Calculated properties

r2SCAN+rVV10 gives the reaction F* + H* → HF(g) (recombinative desorption) at an adatom and the nearest rest atom (Ge-F and Ge-H) on otherwise clean Ge(111)-2×2 with adatoms (1.66 nm² cell) a transition-state interatomic distance of the F–H bond made in the reaction of 1.21 angstrom, a d(Ge–H) at the TS (bond cleaved) of 1.78 angstrom, a d(Ge–F) at the TS (bond cleaved) of 2.09 angstrom and a lower bound on the imaginary frequency of the transition state of 871 1/cm.